Calculated properties

The neutral tin vacancy in ScLiSn [F-43m] (24 atoms per supercell) was studied in TPSS, where its electronic DOS in a window of about ±0.4 eV centered on the Fermi energy equals 0.398 states/eV per atom. Within r2SCAN meta-GGA, Ba2Pd4BiAs3 [I4mm] is found to have an electronic DOS in a window of about ±0.4 eV centered on the Fermi energy of 0.514 states/eV per atom.